- (10-11) Zn2CaAs2 surface [#164], 12.9 Å thick: DFT-PBE electron affinity χ 3.9 eV
- TaWMo2Se8 [Pmm2], neutral Se vacancy (next to 2 Mo and 1 Ta), 24-atom cell, from the pure elements: MACE-MPA-0 (machine-learned potential) (remark: doubtful: it includes the strain energy of another functional's geometry) formation enthalpy 2.2 eV
- SnZrS4, two-dimensional (2D) nanosheet: hybrid DFT (HSE06) ionisation energy 7.1 eV
- low quartz (SiO2), (0001) facet, 16.4 Å thick: PBEsol+D3(BJ) calculated VBM–CBM gap 3.9 eV; vs expt.: bulk SiO2 (quartz, P3121): band gap = 9.0 eV (approximate)